DFT results

Formula & Case & Theory & Remark & Nuclear quadrupole coupling constant C_Q of ⁶⁷Zn [MHz] \\
\hline
amorphous In-Zn oxide (In:Zn = 1:3) & Zn atom (bonded to 4 O; to 5 O without the defect; 3.82 Å from the defect) at an O vacancy (charge 0; the missing O was bonded to 4 Zn; nearest metals Zn at 1.2 Å, Zn at 1.5 Å, Zn at 2.6 Å, Zn at 3.0 Å and Zn at 3.0 Å) & HSE06 on r²SCAN geometries & such values missed their lab check; a learned potential made the glass; it may ionize in a larger cell; includes a lasting rearrangement of the glass & -23.5 \\